First-principles data

crystal & space group & theory & remark & ω_max(Γ) [1/cm] \\
\hline
CuGaBaS3 & No. 63 & PET-MAD-S 1.6 (machine-learned potential) & without LO-TO splitting & 306 \\
SnIn2Co2Sb & No. 160 & GGA-PBEsol & without LO-TO splitting & 202 \\